First-principles data

ThVO4Br (space group C2/m) by r²SCAN → Bader partial charge averaged over Th sites 2.82 e, Bader partial charge averaged over V sites 2.30 e, Bader partial charge averaged over O sites -1.12 e, Bader partial charge averaged over Br sites -0.66 e